{"compound": "monoclinic Ga2O3", "system": "pair made of substitutional S on the O site and substitutional Li on the Ga site, spin-1/2 center with net charge +1 and roughly C1 symmetry, on the gallium site surrounded by 4 O at 1.84 Å on average and the oxygen site surrounded by 3 Ga at 1.91 Å on average", "method": "hybrid DFT (HSE06)", "remark": "this charge is never the stable one", "N↑ − N↓ summed over all Ga atoms [electrons]": 0.02, "N↑ − N↓ summed over all Li atoms [electrons]": 0.00, "N↑ − N↓ summed over all O atoms [electrons]": 0.32, "N↑ − N↓ summed over all S atoms [electrons]": 0.66}